First-principles data

| compound | symmetry | system | theory | remark | strain energy E_s [meV/atom] |
|---|---|---|---|---|---|
| HfO9Sr3Ti2 | No. 123 | shear strain of +2.25% between the [100] and [001] directions | MACE-MPA-0 (machine-learned potential) | doubtful: the cells may differ in a second way, such as a distortion that only some of them made, so their differences needn't come from the stated change | 0.446 |